{"formula": "Mg14MnCrO16 (magnesium manganese chromium oxide)", "sg": "#47", "xc": "r2SCAN+U shifted to the HSE06 gap", "computed absorption edge offset above Eg [eV]": 0.59, "photon energy at which the direct absorption coefficient reaches 10 μm⁻¹ [eV]": 2.96, "direct contribution to the absorption coefficient at 589 nm [per μm]": 0.00, "photovoltaic efficiency limit of a 0.5 μm film from direct optical transitions [%]": 2.8}
{"formula": "RbI2Br", "sg": "#8", "xc": "r2SCAN+rVV10 shifted to the HSE06 gap", "computed absorption edge offset above Eg [eV]": 0.47, "photon energy at which the direct absorption coefficient reaches 10 μm⁻¹ [eV]": 2.99, "direct contribution to the absorption coefficient at 589 nm [per μm]": 0.00, "photovoltaic efficiency limit of a 0.5 μm film from direct optical transitions [%]": 4.9}
{"formula": "Rb2PdF5 (rubidium palladium fluoride)", "sg": "#123", "xc": "r2SCAN shifted to the HSE06 gap", "computed absorption edge offset above Eg [eV]": 0.03, "photon energy at which the direct absorption coefficient reaches 10 μm⁻¹ [eV]": 2.99, "direct contribution to the absorption coefficient at 589 nm [per μm]": 0.00, "photovoltaic efficiency limit of a 0.5 μm film from direct optical transitions [%]": 4.6}
{"formula": "CdCrPuO6 (cadmium chromium plutonium oxide)", "sg": "#163", "xc": "r2SCAN shifted to the HSE06 gap", "computed absorption edge offset above Eg [eV]": 0.06, "photon energy at which the direct absorption coefficient reaches 10 μm⁻¹ [eV]": 1.83, "direct contribution to the absorption coefficient at 589 nm [per μm]": 26, "photovoltaic efficiency limit of a 0.5 μm film from direct optical transitions [%]": 27.5}
{"formula": "KCr3S5 (potassium chromium sulfide)", "sg": "#12", "xc": "r2SCAN shifted to the HSE06 gap", "computed absorption edge offset above Eg [eV]": 0.40, "photon energy at which the direct absorption coefficient reaches 10 μm⁻¹ [eV]": 2.63, "direct contribution to the absorption coefficient at 589 nm [per μm]": 0.00, "photovoltaic efficiency limit of a 0.5 μm film from direct optical transitions [%]": 11.0}
{"formula": "CuAsP", "sg": "#14", "xc": "r2SCAN shifted to the HSE06 gap", "computed absorption edge offset above Eg [eV]": 0.25, "photon energy at which the direct absorption coefficient reaches 10 μm⁻¹ [eV]": 1.97, "direct contribution to the absorption coefficient at 589 nm [per μm]": 13, "photovoltaic efficiency limit of a 0.5 μm film from direct optical transitions [%]": 26.1}
{"formula": "LaBePuN3 (lanthanum beryllium plutonium nitride)", "sg": "#2", "xc": "r2SCAN shifted to the HSE06 gap", "computed absorption edge offset above Eg [eV]": 0.28, "photon energy at which the direct absorption coefficient reaches 10 μm⁻¹ [eV]": 1.85, "direct contribution to the absorption coefficient at 589 nm [per μm]": 18, "photovoltaic efficiency limit of a 0.5 μm film from direct optical transitions [%]": 24.1}
{"formula": "K2TbYTe4 (potassium terbium yttrium telluride)", "sg": "#10", "xc": "r2SCAN+rVV10 shifted to the HSE06 gap", "remark": "4f levels left out", "computed absorption edge offset above Eg [eV]": 0.94, "photon energy at which the direct absorption coefficient reaches 10 μm⁻¹ [eV]": 2.93, "direct contribution to the absorption coefficient at 589 nm [per μm]": 0.0085, "photovoltaic efficiency limit of a 0.5 μm film from direct optical transitions [%]": 4.2}
{"formula": "RbKTe5 (rubidium potassium telluride)", "sg": "#8", "xc": "r2SCAN+rVV10 shifted to the HSE06 gap", "computed absorption edge offset above Eg [eV]": 0.42, "photon energy at which the direct absorption coefficient reaches 10 μm⁻¹ [eV]": 1.21, "photovoltaic efficiency limit of a 0.5 μm film from direct optical transitions [%]": 16.2}
{"formula": "MgCuAs", "sg": "Pnma", "xc": "r2SCAN shifted to the HSE06 gap", "computed absorption edge offset above Eg [eV]": 0.18, "photon energy at which the direct absorption coefficient reaches 10 μm⁻¹ [eV]": 1.93, "direct contribution to the absorption coefficient at 589 nm [per μm]": 19, "photovoltaic efficiency limit of a 0.5 μm film from direct optical transitions [%]": 10.2}
{"formula": "CuPS3", "sg": "C2/m", "xc": "r2SCAN shifted to the HSE06 gap", "computed absorption edge offset above Eg [eV]": 0.64, "photon energy at which the direct absorption coefficient reaches 10 μm⁻¹ [eV]": 2.75, "direct contribution to the absorption coefficient at 589 nm [per μm]": 0.00, "photovoltaic efficiency limit of a 0.5 μm film from direct optical transitions [%]": 10.7}
{"formula": "Na3AgSn2O6 (sodium silver tin oxide)", "sg": "#12", "xc": "r2SCAN shifted to the HSE06 gap", "computed absorption edge offset above Eg [eV]": 1.22, "photon energy at which the direct absorption coefficient reaches 10 μm⁻¹ [eV]": 4.62, "direct contribution to the absorption coefficient at 589 nm [per μm]": 0.00, "photovoltaic efficiency limit of a 0.5 μm film from direct optical transitions [%]": 3.3}
{"formula": "Sr2CdAsP", "sg": "#36", "xc": "r2SCAN+rVV10 shifted to the HSE06 gap", "computed absorption edge offset above Eg [eV]": 0.18, "photon energy at which the direct absorption coefficient reaches 10 μm⁻¹ [eV]": 2.44, "direct contribution to the absorption coefficient at 589 nm [per μm]": 3.9, "photovoltaic efficiency limit of a 0.5 μm film from direct optical transitions [%]": 26.1}
{"formula": "La2ScCrSe6 (lanthanum scandium chromium selenide)", "sg": "#14", "xc": "r2SCAN shifted to the HSE06 gap", "computed absorption edge offset above Eg [eV]": 0.21, "photon energy at which the direct absorption coefficient reaches 10 μm⁻¹ [eV]": 2.17, "direct contribution to the absorption coefficient at 589 nm [per μm]": 9.5, "photovoltaic efficiency limit of a 0.5 μm film from direct optical transitions [%]": 27.6}
{"formula": "K4AsH", "sg": "#15", "xc": "r2SCAN+rVV10 shifted to the HSE06 gap", "computed absorption edge offset above Eg [eV]": 0.10, "photon energy at which the direct absorption coefficient reaches 10 μm⁻¹ [eV]": 1.42, "direct contribution to the absorption coefficient at 589 nm [per μm]": 22, "photovoltaic efficiency limit of a 0.5 μm film from direct optical transitions [%]": 29.4}
{"formula": "NiZrSnS3 (nickel zirconium tin sulfide)", "sg": "#11", "xc": "r2SCAN+rVV10 shifted to the HSE06 gap", "computed absorption edge offset above Eg [eV]": 0.38, "photon energy at which the direct absorption coefficient reaches 10 μm⁻¹ [eV]": 1.68, "direct contribution to the absorption coefficient at 589 nm [per μm]": 27, "photovoltaic efficiency limit of a 0.5 μm film from direct optical transitions [%]": 18.9}
{"formula": "trechmannite (AgAsS2)", "xc": "r2SCAN shifted to the HSE06 gap", "computed absorption edge offset above Eg [eV]": 0.15, "photon energy at which the direct absorption coefficient reaches 10 μm⁻¹ [eV]": 3.01, "direct contribution to the absorption coefficient at 589 nm [per μm]": 0.00, "photovoltaic efficiency limit of a 0.5 μm film from direct optical transitions [%]": 11.3}
{"formula": "intermetallic Ba5Bi2", "sg": "#15", "xc": "r2SCAN+rVV10 shifted to the HSE06 gap", "computed absorption edge offset above Eg [eV]": 0.03, "photon energy at which the direct absorption coefficient reaches 10 μm⁻¹ [eV]": 0.58, "direct contribution to the absorption coefficient at 589 nm [per μm]": 32, "photovoltaic efficiency limit of a 0.5 μm film from direct optical transitions [%]": 0.6}
{"formula": "ordered Ga0.2Al0.8P", "sg": "#44", "xc": "r2SCAN shifted to the HSE06 gap", "computed absorption edge offset above Eg [eV]": 1.21, "photon energy at which the direct absorption coefficient reaches 10 μm⁻¹ [eV]": 3.94, "direct contribution to the absorption coefficient at 589 nm [per μm]": 0.00, "photovoltaic efficiency limit of a 0.5 μm film from direct optical transitions [%]": 1.8}
{"formula": "Mn3TeO6", "sg": "R-3", "xc": "r2SCAN+U shifted to the HSE06 gap", "computed absorption edge offset above Eg [eV]": 0.65, "photon energy at which the direct absorption coefficient reaches 10 μm⁻¹ [eV]": 4.30, "direct contribution to the absorption coefficient at 589 nm [per μm]": 0.00, "photovoltaic efficiency limit of a 0.5 μm film from direct optical transitions [%]": 3.5}
{"formula": "Zn2MnPN4", "sg": "#121", "xc": "r2SCAN shifted to the HSE06 gap", "computed absorption edge offset above Eg [eV]": 0.24, "photon energy at which the direct absorption coefficient reaches 10 μm⁻¹ [eV]": 1.41, "direct contribution to the absorption coefficient at 589 nm [per μm]": 16, "photovoltaic efficiency limit of a 0.5 μm film from direct optical transitions [%]": 25.0}
{"formula": "LaYTe3 (lanthanum yttrium telluride)", "sg": "#63", "xc": "r2SCAN+rVV10 shifted to the HSE06 gap", "computed absorption edge offset above Eg [eV]": 0.97, "photon energy at which the direct absorption coefficient reaches 10 μm⁻¹ [eV]": 2.43, "direct contribution to the absorption coefficient at 589 nm [per μm]": 6.2, "photovoltaic efficiency limit of a 0.5 μm film from direct optical transitions [%]": 7.6}
{"formula": "Sr6Bi2SbP", "sg": "#14", "xc": "r2SCAN shifted to the HSE06 gap + SOC", "computed absorption edge offset above Eg [eV]": 0.28, "photon energy at which the direct absorption coefficient reaches 10 μm⁻¹ [eV]": 1.70, "direct contribution to the absorption coefficient at 589 nm [per μm]": 27, "photovoltaic efficiency limit of a 0.5 μm film from direct optical transitions [%]": 23.4}
{"formula": "RbSr2CdF8", "sg": "Pmmm", "xc": "r2SCAN shifted to the HSE06 gap", "computed absorption edge offset above Eg [eV]": 0.51, "photon energy at which the direct absorption coefficient reaches 10 μm⁻¹ [eV]": 5.61, "direct contribution to the absorption coefficient at 589 nm [per μm]": 0.00, "photovoltaic efficiency limit of a 0.5 μm film from direct optical transitions [%]": 4.4}